Relaxed structures from a DFT study of Al(CH3)2Cl adsorbed on Al/Rh-terminated RhAl(110) precovered with 3.0 CH2CHCH2 per nm²

They can include metastable forms and reference structures, such as a clean host or a free molecule. Learned potentials proposed many of the starting structures, and made any amorphous part.

A slab (Al32C9H15Rh32), relaxed in rev-vdW-DF2 with the first 32 atoms held:
88
Lattice="10.3569 0 0 -3.4523 9.7646 0 0 0 25" pbc="T T F"
Rh 0.863 1.221 6
Al 3.452 1.221 6
Rh 6.042 1.221 6
Al 8.631 1.221 6
Al 0 3.662 6
Rh 2.589 3.662 6
Al 5.178 3.662 6
Rh 7.768 3.662 6
Rh -0.863 6.103 6
Al 1.726 6.103 6
Rh 4.315 6.103 6
Al 6.905 6.103 6
Al -1.726 8.544 6
Rh 0.863 8.544 6
Al 3.452 8.544 6
Rh 6.042 8.544 6
Al 0 0 8.114
Rh 2.589 0 8.114
Al 5.178 0 8.114
Rh 7.768 0 8.114
Rh -0.863 2.441 8.114
Al 1.726 2.441 8.114
Rh 4.315 2.441 8.114
Al 6.905 2.441 8.114
Al -1.726 4.882 8.114
Rh 0.863 4.882 8.114
Al 3.452 4.882 8.114
Rh 6.042 4.882 8.114
Rh -2.589 7.324 8.114
Al 0 7.324 8.114
Rh 2.589 7.324 8.114
Al 5.179 7.324 8.114
Rh 0.833 1.245 10.203
Al 3.458 1.225 10.238
Rh 6.07 1.195 10.184
Rh 2.564 3.676 10.186
Rh 7.769 3.658 10.204
Rh -0.871 6.108 10.197
Rh 4.305 6.106 10.203
Rh 0.899 8.527 10.198
Rh 6.055 8.538 10.198
Al 8.635 1.226 10.267
Al 5.169 3.643 10.253
Al 0.005 3.651 10.283
Al 1.733 6.106 10.265
Al 6.908 6.104 10.266
Al 3.449 8.541 10.285
Al -1.714 8.551 10.253
Rh 2.62 0.019 12.24
Rh 4.31 2.411 12.252
Al 6.828 2.458 12.316
Al -1.658 4.847 12.297
Al 3.53 4.811 12.325
Al -0.032 7.372 12.295
Al 5.143 7.35 12.283
Al -3.366 9.738 12.308
Al 5.187 0.009 12.441
Rh 7.823 0.025 12.371
Al 1.759 2.439 12.431
Rh 9.475 2.417 12.444
Rh 0.898 4.923 12.366
Rh 6.084 4.919 12.367
Rh 2.588 7.286 12.447
Rh 7.771 7.298 12.432
C 8.065 0.384 14.513
C 9.207 1.287 14.541
C 1.17 5.261 14.505
C 6.262 5.366 14.498
C 7.496 6.148 14.505
C 2.317 6.16 14.525
C 9.108 2.697 14.615
C 2.231 7.57 14.619
C 7.557 7.559 14.625
H -1.936 5.592 14.714
H -0.17 0.845 14.768
H 3.288 5.696 14.751
H 7.14 0.826 14.909
H 8.123 3.112 14.858
H 0.262 5.711 14.931
H 5.401 5.936 14.875
H 1.255 8.005 14.864
H 6.638 8.075 14.919
H -0.41 3.256 15.027
H 1.382 4.285 14.957
H 6.332 4.4 15.011
H -1.886 8.02 15.001
H 3.077 8.118 15.03
H 4.817 9.178 14.979

A slab (Al32C9H15Rh32), relaxed in rev-vdW-DF2 with the first 32 atoms held:
88
Lattice="10.3569 0 0 -3.4523 9.7646 0 0 0 25" pbc="T T F"
Rh 0.863 1.221 6
Al 3.452 1.221 6
Rh 6.042 1.221 6
Al 8.631 1.221 6
Al 0 3.662 6
Rh 2.589 3.662 6
Al 5.178 3.662 6
Rh 7.768 3.662 6
Rh -0.863 6.103 6
Al 1.726 6.103 6
Rh 4.315 6.103 6
Al 6.905 6.103 6
Al -1.726 8.544 6
Rh 0.863 8.544 6
Al 3.452 8.544 6
Rh 6.042 8.544 6
Al 0 0 8.114
Rh 2.589 0 8.114
Al 5.178 0 8.114
Rh 7.768 0 8.114
Rh -0.863 2.441 8.114
Al 1.726 2.441 8.114
Rh 4.315 2.441 8.114
Al 6.905 2.441 8.114
Al -1.726 4.882 8.114
Rh 0.863 4.882 8.114
Al 3.452 4.882 8.114
Rh 6.042 4.882 8.114
Rh -2.589 7.324 8.114
Al 0 7.324 8.114
Rh 2.589 7.324 8.114
Al 5.179 7.324 8.114
Rh 0.887 1.198 10.185
Rh 6.014 1.244 10.204
Al 8.634 1.225 10.24
Rh 2.593 3.654 10.205
Rh 7.738 3.676 10.188
Rh -0.872 6.106 10.2
Rh 4.307 6.11 10.195
Rh 0.874 8.542 10.197
Rh 6.078 8.525 10.198
Al 3.457 1.225 10.267
Al -0.013 3.645 10.253
Al 5.18 3.653 10.286
Al 1.729 6.105 10.264
Al 6.909 6.105 10.265
Al -1.73 8.542 10.282
Al 3.463 8.552 10.254
Rh 7.788 0.018 12.24
Rh 9.482 2.414 12.254
Al 1.645 2.477 12.313
Al -1.656 4.814 12.32
Al 3.516 4.856 12.289
Al -0.036 7.358 12.285
Al 5.147 7.378 12.302
Al 1.797 9.734 12.318
Al -0.003 0.013 12.432
Rh 2.643 0.024 12.368
Al 6.925 2.435 12.438
Rh 0.894 4.926 12.364
Rh 6.064 4.932 12.371
Rh 2.591 7.297 12.428
Rh 7.772 7.295 12.44
Rh 4.291 2.418 12.451
C 2.744 0.472 14.503
C 3.221 1.848 14.511
C 6.334 5.275 14.511
C 1.077 5.352 14.5
C 2.312 6.129 14.502
C 7.532 6.097 14.508
C 4.573 2.241 14.641
C 2.383 7.54 14.624
C 7.563 7.506 14.632
H 2.46 2.619 14.698
H -1.882 5.558 14.688
H 3.237 5.566 14.7
H 1.738 0.364 14.924
H 5.307 1.481 14.929
H 5.457 5.785 14.937
H 0.219 5.925 14.882
H 6.641 8.016 14.932
H 1.468 8.061 14.921
H 4.78 3.236 15.032
H 6.492 4.293 14.966
H 1.147 4.386 15.011
H -1.881 7.967 15.009
H 3.3 7.995 14.999
H -0.004 9.53 14.963

A slab (Al32C9H15Rh32), relaxed in rev-vdW-DF2 with the first 32 atoms held:
88
Lattice="10.3569 0 0 -3.4523 9.7646 0 0 0 25" pbc="T T F"
Rh 0.863 1.221 6
Al 3.452 1.221 6
Rh 6.042 1.221 6
Al 8.631 1.221 6
Al 0 3.662 6
Rh 2.589 3.662 6
Al 5.178 3.662 6
Rh 7.768 3.662 6
Rh -0.863 6.103 6
Al 1.726 6.103 6
Rh 4.315 6.103 6
Al 6.905 6.103 6
Al -1.726 8.544 6
Rh 0.863 8.544 6
Al 3.452 8.544 6
Rh 6.042 8.544 6
Al 0 0 8.114
Rh 2.589 0 8.114
Al 5.178 0 8.114
Rh 7.768 0 8.114
Rh -0.863 2.441 8.114
Al 1.726 2.441 8.114
Rh 4.315 2.441 8.114
Al 6.905 2.441 8.114
Al -1.726 4.882 8.114
Rh 0.863 4.882 8.114
Al 3.452 4.882 8.114
Rh 6.042 4.882 8.114
Rh -2.589 7.324 8.114
Al 0 7.324 8.114
Rh 2.589 7.324 8.114
Al 5.179 7.324 8.114
Rh 0.861 1.227 10.183
Rh 6.041 1.216 10.218
Rh 2.626 3.643 10.198
Al 0.012 3.679 10.25
Rh 7.773 3.662 10.184
Rh -0.891 6.128 10.203
Al 1.728 6.105 10.241
Rh 4.339 6.079 10.184
Rh 6.039 8.543 10.215
Rh 0.834 8.56 10.19
Al 3.454 1.223 10.267
Al 8.63 1.22 10.265
Al 5.175 3.657 10.283
Al 6.91 6.103 10.265
Al -1.724 8.536 10.284
Al 3.445 8.531 10.259
Rh 0.885 4.903 12.246
Al 1.675 2.497 12.306
Al 6.881 2.491 12.292
Al -1.65 4.841 12.326
Rh 2.578 7.298 12.252
Al 5.1 7.335 12.3
Al -3.389 9.74 12.28
Al 1.778 9.694 12.318
Rh 2.6 0.045 12.372
Rh 7.797 0.024 12.427
Rh 4.319 2.408 12.436
Rh 9.478 2.415 12.363
Al 3.445 4.888 12.434
Rh 6.085 4.903 12.368
Al 0.016 7.314 12.441
Rh 7.743 7.299 12.44
C 2.763 0.424 14.515
C 8.908 0.677 14.498
C 3.991 1.193 14.516
C 9.276 2.086 14.511
C 6.261 5.273 14.51
C 6.662 6.669 14.511
C 7.582 0.19 14.626
C 4.095 2.6 14.628
C -2.366 7.14 14.632
H 4.902 0.607 14.699
H 5.856 7.396 14.693
H 6.273 9.726 14.677
H 6.834 0.924 14.944
H 1.893 0.97 14.908
H 8.493 2.738 14.922
H 3.2 3.158 14.926
H 7.016 4.598 14.938
H -1.593 6.423 14.928
H -0.113 2.3 14.974
H 5.029 3.009 15.013
H 5.273 5.106 14.95
H -2.219 8.145 15.023
H 3.966 8.95 15.019
H -0.579 9.206 14.981

A slab (Al32C9H15Rh32), relaxed in rev-vdW-DF2 with the first 32 atoms held:
88
Lattice="10.3569 0 0 -3.4523 9.7646 0 0 0 25" pbc="T T F"
Rh 0.863 1.221 6
Al 3.452 1.221 6
Rh 6.042 1.221 6
Al 8.631 1.221 6
Al 0 3.662 6
Rh 2.589 3.662 6
Al 5.178 3.662 6
Rh 7.768 3.662 6
Rh -0.863 6.103 6
Al 1.726 6.103 6
Rh 4.315 6.103 6
Al 6.905 6.103 6
Al -1.726 8.544 6
Rh 0.863 8.544 6
Al 3.452 8.544 6
Rh 6.042 8.544 6
Al 0 0 8.114
Rh 2.589 0 8.114
Al 5.178 0 8.114
Rh 7.768 0 8.114
Rh -0.863 2.441 8.114
Al 1.726 2.441 8.114
Rh 4.315 2.441 8.114
Al 6.905 2.441 8.114
Al -1.726 4.882 8.114
Rh 0.863 4.882 8.114
Al 3.452 4.882 8.114
Rh 6.042 4.882 8.114
Rh -2.589 7.324 8.114
Al 0 7.324 8.114
Rh 2.589 7.324 8.114
Al 5.179 7.324 8.114
Rh 0.854 1.227 10.196
Rh 6.032 1.222 10.198
Rh 2.624 3.642 10.198
Rh 7.779 3.659 10.197
Rh -0.891 6.125 10.204
Al 1.729 6.106 10.24
Rh 4.339 6.078 10.186
Rh 6.043 8.536 10.204
Rh 0.833 8.558 10.188
Al 3.456 1.221 10.266
Al 8.633 1.222 10.264
Al 0.01 3.669 10.255
Al 5.174 3.658 10.282
Al 6.908 6.106 10.268
Al -1.726 8.534 10.286
Al 3.439 8.525 10.252
Rh 0.883 4.899 12.241
Al 1.695 2.495 12.303
Al 6.868 2.473 12.284
Al -1.655 4.852 12.319
Rh 2.576 7.295 12.255
Al 5.096 7.358 12.312
Al -3.391 9.737 12.288
Al 1.795 9.694 12.319
Rh 2.607 0.044 12.371
Rh 7.796 0.041 12.363
Rh 4.318 2.409 12.437
Rh 9.494 2.413 12.428
Al 3.447 4.893 12.433
Rh 6.091 4.9 12.369
Al 0.018 7.315 12.439
Rh 7.741 7.3 12.449
C 2.859 0.376 14.514
C 7.971 0.462 14.5
C 4.07 1.177 14.506
C 9.21 1.233 14.501
C 6.194 5.32 14.508
C 6.639 6.704 14.51
C 4.127 2.586 14.633
C 9.29 2.643 14.624
C -2.378 7.136 14.643
H 5.005 0.622 14.677
H -0.225 0.664 14.696
H 5.855 7.457 14.683
H 1.99 0.901 14.937
H 7.115 1.039 14.882
H 3.216 3.11 14.944
H 8.38 3.17 14.926
H 5.193 5.188 14.929
H -1.627 6.398 14.945
H 5.05 3.026 15.008
H -0.146 3.091 15.001
H 6.917 4.629 14.963
H -2.204 8.139 15.031
H -0.453 9.155 14.967
H 4.585 9.26 15.009

A slab (Al33C11ClH21Rh32), relaxed in rev-vdW-DF2 with the first 32 atoms held:
98
Lattice="10.3569 0 0 -3.4523 9.7646 0 0 0 25" pbc="T T F"
Rh 0.863 1.221 6
Al 3.452 1.221 6
Rh 6.042 1.221 6
Al 8.631 1.221 6
Al 0 3.662 6
Rh 2.589 3.662 6
Al 5.178 3.662 6
Rh 7.768 3.662 6
Rh -0.863 6.103 6
Al 1.726 6.103 6
Rh 4.315 6.103 6
Al 6.905 6.103 6
Al -1.726 8.544 6
Rh 0.863 8.544 6
Al 3.452 8.544 6
Rh 6.042 8.544 6
Al 0 0 8.114
Rh 2.589 0 8.114
Al 5.178 0 8.114
Rh 7.768 0 8.114
Rh -0.863 2.441 8.114
Al 1.726 2.441 8.114
Rh 4.315 2.441 8.114
Al 6.905 2.441 8.114
Al -1.726 4.882 8.114
Rh 0.863 4.882 8.114
Al 3.452 4.882 8.114
Rh 6.042 4.882 8.114
Rh -2.589 7.324 8.114
Al 0 7.324 8.114
Rh 2.589 7.324 8.114
Al 5.179 7.324 8.114
Rh 0.85 1.227 10.192
Rh 6.049 1.204 10.222
Rh 2.578 3.659 10.232
Rh 7.763 3.674 10.172
Rh -0.857 6.103 10.229
Rh 4.326 6.1 10.168
Al 6.915 6.114 10.249
Rh 0.882 8.529 10.181
Rh 6.045 8.553 10.223
Al 3.462 1.226 10.265
Al 8.63 1.217 10.253
Al 5.172 3.647 10.253
Al 0.009 3.651 10.278
Al 1.726 6.091 10.252
Al -1.718 8.544 10.263
Al 3.454 8.544 10.26
Rh 2.642 0.036 12.325
Rh 9.447 2.374 12.348
Al 6.889 2.497 12.266
Al -1.66 4.832 12.292
Al 3.524 4.849 12.285
Rh 6.069 4.92 12.325
Rh 2.573 7.259 12.337
Al 5.134 7.336 12.271
Al -0.016 7.39 12.335
Al -3.364 9.736 12.348
Al 1.681 2.4 12.39
Rh 4.34 2.429 12.364
Rh 0.906 4.898 12.437
Rh 7.768 7.292 12.428
Al 1.737 9.702 12.376
Rh 4.334 9.752 12.424
C 8.708 2.217 14.413
C 2.594 6.676 14.448
C 8.565 0.772 14.517
C 6.217 5.226 14.476
C 1.947 5.366 14.499
C 7.42 6.032 14.502
C 7.325 0.102 14.602
C 0.541 5.225 14.592
C 7.444 7.445 14.618
H 7.774 2.743 14.677
H 8.354 5.494 14.711
H 9.472 0.222 14.793
Al 2.937 0.619 14.818
H 6.442 0.704 14.84
H 2.567 4.498 14.767
H -0.022 6.136 14.825
Cl 4.461 2.406 14.908
H 6.317 4.234 14.925
H 5.334 5.741 14.876
H 3.614 6.667 14.851
H 1.998 7.468 14.91
H 6.5 7.923 14.9
H -0.811 2.62 14.986
H 0.136 4.319 15.044
H 3.856 8.854 15.002
H -2.029 7.913 15.052
H 1.135 2.478 15.322
C 1.491 1.56 15.815
H 0.008 8.016 15.94
C 0.336 9.062 16.048
H 1.435 9.069 15.994
H 0.614 0.936 16.051
H 1.94 1.864 16.777
H 0.069 9.375 17.073

A slab (Al33C11ClH21Rh32), relaxed in rev-vdW-DF2 with the first 32 atoms held:
98
Lattice="10.3569 0 0 -3.4523 9.7646 0 0 0 25" pbc="T T F"
Rh 0.863 1.221 6
Al 3.452 1.221 6
Rh 6.042 1.221 6
Al 8.631 1.221 6
Al 0 3.662 6
Rh 2.589 3.662 6
Al 5.178 3.662 6
Rh 7.768 3.662 6
Rh -0.863 6.103 6
Al 1.726 6.103 6
Rh 4.315 6.103 6
Al 6.905 6.103 6
Al -1.726 8.544 6
Rh 0.863 8.544 6
Al 3.452 8.544 6
Rh 6.042 8.544 6
Al 0 0 8.114
Rh 2.589 0 8.114
Al 5.178 0 8.114
Rh 7.768 0 8.114
Rh -0.863 2.441 8.114
Al 1.726 2.441 8.114
Rh 4.315 2.441 8.114
Al 6.905 2.441 8.114
Al -1.726 4.882 8.114
Rh 0.863 4.882 8.114
Al 3.452 4.882 8.114
Rh 6.042 4.882 8.114
Rh -2.589 7.324 8.114
Al 0 7.324 8.114
Rh 2.589 7.324 8.114
Al 5.179 7.324 8.114
Rh 6.03 1.231 10.176
Rh 2.598 3.649 10.173
Al 5.186 3.671 10.248
Rh 7.769 3.663 10.226
Rh -0.84 6.087 10.174
Rh 4.323 6.109 10.216
Al 6.907 6.096 10.231
Rh 0.854 8.543 10.226
Rh 6.026 8.561 10.199
Rh 0.866 1.201 10.255
Al 3.445 1.207 10.268
Al 8.642 1.216 10.282
Al 0.004 3.647 10.251
Al 1.732 6.103 10.257
Al 3.453 8.544 10.25
Al -1.715 8.555 10.26
Al 5.15 0.05 12.264
Al 1.798 2.392 12.293
Al 6.966 2.401 12.293
Rh 4.355 2.498 12.345
Rh 0.859 4.833 12.337
Al -1.738 4.945 12.315
Al 3.406 4.893 12.265
Rh -2.543 7.349 12.259
Al 0.034 7.259 12.344
Al 5.262 7.303 12.328
Rh 4.265 9.728 12.348
Rh -0.818 2.482 12.431
Rh 6.042 4.863 12.43
Rh 2.616 7.311 12.397
Rh -0.842 9.718 12.546
Al 6.847 9.748 12.456
C 3.617 9.667 14.447
C 4.624 2.942 14.462
C 0.233 3.024 14.501
C 5.785 3.826 14.496
C 0.901 4.321 14.459
Al -1.918 8.242 14.49
C 3.595 8.228 14.524
C 9.183 2.898 14.575
C 5.7 5.235 14.598
C 2.425 7.431 14.594
H 6.112 0.379 14.708
C 2.959 0.207 14.771
H 0.818 2.139 14.78
H 6.736 3.352 14.759
H 8.636 3.824 14.793
H 4.718 5.651 14.844
H 4.561 7.765 14.763
H 4.034 0.062 14.928
H 2.722 1.263 14.918
H 3.72 3.413 14.876
H 1.925 4.293 14.851
H 0.327 5.125 14.931
H 1.5 7.931 14.892
H 7.909 0.362 14.967
H 4.805 1.983 14.957
H 6.541 5.792 15.011
H 2.521 6.421 14.998
H 8.776 2.006 15.05
Cl 6.752 9.34 15.492
H -0.937 9.501 15.677
H -1.698 5.995 15.818
H -0.173 6.892 15.917
C -1.27 7.006 15.907
H -1.564 7.396 16.896

A slab (Al33C11ClH21Rh32), relaxed in rev-vdW-DF2 with the first 32 atoms held:
98
Lattice="10.3569 0 0 -3.4523 9.7646 0 0 0 25" pbc="T T F"
Rh 0.863 1.221 6
Al 3.452 1.221 6
Rh 6.042 1.221 6
Al 8.631 1.221 6
Al 0 3.662 6
Rh 2.589 3.662 6
Al 5.178 3.662 6
Rh 7.768 3.662 6
Rh -0.863 6.103 6
Al 1.726 6.103 6
Rh 4.315 6.103 6
Al 6.905 6.103 6
Al -1.726 8.544 6
Rh 0.863 8.544 6
Al 3.452 8.544 6
Rh 6.042 8.544 6
Al 0 0 8.114
Rh 2.589 0 8.114
Al 5.178 0 8.114
Rh 7.768 0 8.114
Rh -0.863 2.441 8.114
Al 1.726 2.441 8.114
Rh 4.315 2.441 8.114
Al 6.905 2.441 8.114
Al -1.726 4.882 8.114
Rh 0.863 4.882 8.114
Al 3.452 4.882 8.114
Rh 6.042 4.882 8.114
Rh -2.589 7.324 8.114
Al 0 7.324 8.114
Rh 2.589 7.324 8.114
Al 5.179 7.324 8.114
Rh 0.868 1.206 10.229
Rh 6.023 1.229 10.185
Rh 2.578 3.674 10.172
Rh 7.754 3.663 10.225
Rh -0.85 6.104 10.172
Al 1.733 6.116 10.249
Rh 4.324 6.105 10.218
Al 6.905 6.096 10.25
Rh 0.863 8.549 10.235
Rh 6.057 8.533 10.185
Al 3.446 1.216 10.252
Al 8.636 1.231 10.264
Al -0.01 3.652 10.255
Al 5.179 3.654 10.261
Al -1.732 8.545 10.277
Al 3.455 8.55 10.262
Rh 7.801 0.055 12.323
Rh 4.262 2.384 12.342
Al 1.685 2.488 12.275
Al 3.502 4.839 12.264
Al -1.654 4.881 12.282
Rh 0.893 4.927 12.332
Rh 7.723 7.247 12.347
Al -0.058 7.351 12.304
Al 5.145 7.391 12.322
Rh 2.595 0.027 12.435
Rh -0.862 2.45 12.365
Al 6.85 2.419 12.377
Rh 6.042 4.877 12.42
Rh 2.587 7.314 12.423
Al 6.889 9.705 12.384
Al 1.803 9.759 12.357
C 3.561 2.244 14.429
C 7.722 6.534 14.425
C 2.583 1.151 14.484
C 1.118 5.202 14.488
C 2.373 5.921 14.468
C 6.417 5.888 14.51
C 6.239 4.491 14.605
H 3.286 5.316 14.598
C 2.518 7.321 14.633
C -0.475 9.561 14.598
H 1.547 1.407 14.746
H -1.823 5.846 14.713
Al 8.207 0.577 14.814
H 3.158 3.186 14.82
H 5.571 6.537 14.769
H 0.575 9.385 14.844
H 4.506 1.99 14.921
Cl 9.386 2.61 14.906
H 7.114 3.886 14.863
H 1.16 4.2 14.925
H 0.285 5.782 14.91
H 5.293 4.108 14.988
H -2.567 7.466 14.991
H 3.467 7.699 15.017
H 1.646 7.854 15.017
H -1.166 8.843 15.039
H -3.259 9.275 15.38
C 6.097 9.284 15.838
H 5.834 0.23 15.934
H 6.228 1.962 15.874
C 6.657 0.958 16.006
H 5.811 8.242 16.049
H 9.649 0.028 16.814
H 7.036 0.91 17.043

A slab (Al33C11ClH21Rh32), relaxed in rev-vdW-DF2 with the first 32 atoms held:
98
Lattice="10.3569 0 0 -3.4523 9.7646 0 0 0 25" pbc="T T F"
Rh 0.863 1.221 6
Al 3.452 1.221 6
Rh 6.042 1.221 6
Al 8.631 1.221 6
Al 0 3.662 6
Rh 2.589 3.662 6
Al 5.178 3.662 6
Rh 7.768 3.662 6
Rh -0.863 6.103 6
Al 1.726 6.103 6
Rh 4.315 6.103 6
Al 6.905 6.103 6
Al -1.726 8.544 6
Rh 0.863 8.544 6
Al 3.452 8.544 6
Rh 6.042 8.544 6
Al 0 0 8.114
Rh 2.589 0 8.114
Al 5.178 0 8.114
Rh 7.768 0 8.114
Rh -0.863 2.441 8.114
Al 1.726 2.441 8.114
Rh 4.315 2.441 8.114
Al 6.905 2.441 8.114
Al -1.726 4.882 8.114
Rh 0.863 4.882 8.114
Al 3.452 4.882 8.114
Rh 6.042 4.882 8.114
Rh -2.589 7.324 8.114
Al 0 7.324 8.114
Rh 2.589 7.324 8.114
Al 5.179 7.324 8.114
Rh 0.849 1.229 10.195
Rh 6.047 1.207 10.226
Rh 2.58 3.655 10.227
Rh 7.757 3.675 10.17
Rh -0.854 6.105 10.225
Rh 4.324 6.102 10.166
Al 6.915 6.118 10.247
Rh 0.881 8.531 10.184
Rh 6.046 8.553 10.225
Al 3.462 1.227 10.27
Al 8.627 1.217 10.252
Al 5.17 3.649 10.254
Al 0.002 3.652 10.271
Al 1.726 6.09 10.25
Al -1.718 8.547 10.265
Al 3.453 8.543 10.265
Rh 2.639 0.043 12.334
Rh 9.431 2.384 12.343
Al 6.879 2.502 12.274
Al -1.671 4.84 12.277
Al 3.528 4.864 12.279
Rh 6.074 4.931 12.324
Rh 2.565 7.247 12.34
Al 5.127 7.338 12.283
Al -0.027 7.387 12.332
Al -3.368 9.743 12.349
Al 1.68 2.412 12.391
Rh 4.333 2.441 12.369
Rh 0.883 4.877 12.428
Rh 7.768 7.3 12.434
Al 1.732 9.706 12.379
Rh 4.334 9.748 12.423
C 8.617 2.269 14.387
C 2.484 6.686 14.447
C 8.579 0.822 14.515
C 6.249 5.263 14.471
C 1.229 5.955 14.508
C 7.468 6.052 14.506
C 7.386 0.075 14.61
H 7.637 2.724 14.619
C 1.142 4.55 14.611
C 7.504 7.462 14.634
H 8.403 5.506 14.709
H 9.52 0.34 14.797
Al 2.961 0.573 14.841
H 3.338 6.077 14.785
H 0.337 6.547 14.754
H 6.468 0.614 14.865
Cl 4.362 2.459 14.922
H 2.05 3.998 14.877
H 6.324 4.276 14.937
H 5.378 5.806 14.864
H 6.569 7.953 14.925
H -0.963 2.754 14.984
H 0.225 4.128 15.018
H 2.453 7.643 14.966
H 4.001 8.829 15.011
H -1.958 7.923 15.052
H 0.727 1.934 15.379
C 1.4 1.236 15.886
H 1.559 9.021 15.931
C 0.479 9.129 16.096
H 0.053 8.117 16.198
H 0.797 0.392 16.264
H 1.808 1.754 16.773
H 0.36 9.616 17.081

A slab (Al33C11ClH21Rh32), relaxed in rev-vdW-DF2 with the first 32 atoms held:
98
Lattice="10.3569 0 0 -3.4523 9.7646 0 0 0 25" pbc="T T F"
Rh 0.863 1.221 6
Al 3.452 1.221 6
Rh 6.042 1.221 6
Al 8.631 1.221 6
Al 0 3.662 6
Rh 2.589 3.662 6
Al 5.178 3.662 6
Rh 7.768 3.662 6
Rh -0.863 6.103 6
Al 1.726 6.103 6
Rh 4.315 6.103 6
Al 6.905 6.103 6
Al -1.726 8.544 6
Rh 0.863 8.544 6
Al 3.452 8.544 6
Rh 6.042 8.544 6
Al 0 0 8.114
Rh 2.589 0 8.114
Al 5.178 0 8.114
Rh 7.768 0 8.114
Rh -0.863 2.441 8.114
Al 1.726 2.441 8.114
Rh 4.315 2.441 8.114
Al 6.905 2.441 8.114
Al -1.726 4.882 8.114
Rh 0.863 4.882 8.114
Al 3.452 4.882 8.114
Rh 6.042 4.882 8.114
Rh -2.589 7.324 8.114
Al 0 7.324 8.114
Rh 2.589 7.324 8.114
Al 5.179 7.324 8.114
Rh 6.033 1.233 10.174
Rh 2.601 3.648 10.178
Al 5.185 3.669 10.248
Rh 7.768 3.665 10.235
Rh -0.843 6.087 10.178
Rh 4.315 6.109 10.214
Al 6.901 6.099 10.233
Rh 0.854 8.544 10.229
Al 3.448 8.545 10.245
Rh 6.028 8.564 10.187
Rh 0.867 1.202 10.253
Al 3.447 1.208 10.27
Al 8.639 1.221 10.278
Al 0.003 3.65 10.253
Al 1.725 6.103 10.259
Al -1.715 8.556 10.258
Al 5.151 0.06 12.269
Al 1.793 2.396 12.292
Al 6.951 2.403 12.31
Rh 4.361 2.497 12.349
Rh 0.845 4.823 12.344
Al -1.747 4.946 12.335
Al 3.4 4.913 12.262
Al 0.027 7.26 12.345
Al 5.252 7.325 12.3
Rh -2.552 7.357 12.258
Rh 4.264 9.721 12.338
Rh -0.831 2.473 12.431
Rh 6.037 4.888 12.43
Rh 2.605 7.327 12.411
Al 6.85 9.748 12.441
Rh -0.844 9.727 12.551
C 4.877 4.401 14.443
C 3.671 9.541 14.438
C 0.21 2.925 14.489
C 4.592 2.974 14.47
C 0.902 4.215 14.451
C 3.532 8.1 14.515
Al -1.903 8.203 14.494
C 9.161 2.814 14.586
C 6.154 4.976 14.638
H 4.01 5.07 14.577
C 2.293 7.424 14.604
H 6.206 0.31 14.737
C 2.98 0.206 14.76
H 4.052 0.421 14.799
H 0.785 2.031 14.76
H 8.625 3.737 14.818
H 1.925 4.16 14.843
H 4.45 7.548 14.763
H 5.409 2.385 14.913
H 3.637 2.729 14.946
H 0.341 5.018 14.941
H 1.42 8.021 14.874
H 8 0.161 14.96
H 8.743 1.915 15.037
H 6.928 4.321 15.039
H 6.225 6.01 14.981
H 2.275 6.409 15.002
H 2.44 1.096 15.1
H -0.584 9.244 15.598
Cl 6.821 9.293 15.56
H -1.746 5.956 15.803
H -0.163 6.754 15.849
C -1.248 6.936 15.882
H -1.482 7.337 16.883

A slab (Al33C11ClH21Rh32), relaxed in rev-vdW-DF2 with the first 32 atoms held:
98
Lattice="10.3569 0 0 -3.4523 9.7646 0 0 0 25" pbc="T T F"
Rh 0.863 1.221 6
Al 3.452 1.221 6
Rh 6.042 1.221 6
Al 8.631 1.221 6
Al 0 3.662 6
Rh 2.589 3.662 6
Al 5.178 3.662 6
Rh 7.768 3.662 6
Rh -0.863 6.103 6
Al 1.726 6.103 6
Rh 4.315 6.103 6
Al 6.905 6.103 6
Al -1.726 8.544 6
Rh 0.863 8.544 6
Al 3.452 8.544 6
Rh 6.042 8.544 6
Al 0 0 8.114
Rh 2.589 0 8.114
Al 5.178 0 8.114
Rh 7.768 0 8.114
Rh -0.863 2.441 8.114
Al 1.726 2.441 8.114
Rh 4.315 2.441 8.114
Al 6.905 2.441 8.114
Al -1.726 4.882 8.114
Rh 0.863 4.882 8.114
Al 3.452 4.882 8.114
Rh 6.042 4.882 8.114
Rh -2.589 7.324 8.114
Al 0 7.324 8.114
Rh 2.589 7.324 8.114
Al 5.179 7.324 8.114
Rh 0.833 1.243 10.203
Al 3.457 1.225 10.238
Rh 6.068 1.195 10.182
Rh 2.564 3.675 10.185
Rh 7.77 3.657 10.202
Rh -0.871 6.107 10.196
Rh 4.306 6.106 10.206
Rh 0.897 8.527 10.197
Rh 6.055 8.539 10.202
Al 8.635 1.224 10.268
Al 0.006 3.65 10.283
Al 5.168 3.643 10.251
Al 1.733 6.107 10.266
Al 6.908 6.106 10.263
Al 3.448 8.541 10.287
Al -1.715 8.551 10.253
Rh 2.618 0.018 12.238
Rh 4.311 2.412 12.252
Al 6.831 2.453 12.307
Al -1.653 4.845 12.294
Al 3.522 4.813 12.326
Al -0.034 7.37 12.293
Al 5.137 7.355 12.29
Al -3.367 9.736 12.315
Al 5.186 0.007 12.445
Rh 7.819 0.024 12.373
Al 1.757 2.437 12.435
Rh 9.477 2.419 12.439
Rh 0.9 4.92 12.368
Rh 6.081 4.917 12.353
Rh 2.582 7.285 12.447
Rh 7.77 7.288 12.436
C 8.016 0.384 14.522
C 9.185 1.243 14.545
C 1.16 5.256 14.508
C 6.349 5.328 14.493
C 2.276 6.192 14.537
C 7.547 6.173 14.502
C 9.145 2.657 14.617
C 2.141 7.598 14.606
C 7.532 7.583 14.627
H -1.868 5.658 14.735
H -0.207 0.765 14.764
H 3.253 5.77 14.803
H 5.419 5.837 14.79
H 1.143 8.002 14.817
H 7.102 0.864 14.899
H 8.18 3.106 14.878
H 6.461 4.311 14.888
H 0.236 5.676 14.932
H 6.588 8.051 14.921
H -0.351 3.179 15.033
H 1.402 4.289 14.963
H -1.934 8.086 15.007
H 4.725 9.174 14.995
H 2.954 8.169 15.05
H 4.168 3.498 15.623
C 4.301 3.756 16.69
Al 5.663 5.142 16.969
H 3.319 4.069 17.078
H 4.577 2.82 17.203
Cl 4.887 7.156 17.183
H 7.911 3.926 17.358
H 8.135 5.694 17.467
C 7.453 4.865 17.711
H 7.404 4.804 18.811
